1. hydroxylated (0001) surface of hexagonal La₂O₃ with 10.0 OH groups per nm², C atom (in C6H6N; bonded to H and 2 C; one of 5 alike) of the adsorbed product of the step OH* + aniline → NHPh* + H2O, coverage 0.83 × 10¹⁴ cm⁻²: r2SCAN+rVV10 (remark: one of several forms of this termination; the surface is metastable, as it has a lower form; the product may have lower forms) d_C-H 1.08 Å, lower end of the C–C bond-length range 1.39 Å, max. C-C bond distance 1.42 Å, height h above the top non-H atom of the adsorbate-free slab 1.7 Å
2. interstitial O at the Σ3 (112)[1-10] symmetric tilt grain boundary in rock-salt TiN, ground-state solute position, one solute per 0.88 nm² of boundary: r²SCAN solute-to-nearest-Ti distance for the O solute 1.94 Å, solute-to-nearest-N distance for the O solute 2.55 Å, Bader charge of the O solute -1.26 e, Voronoi cell volume of the O solute 9.1 Å3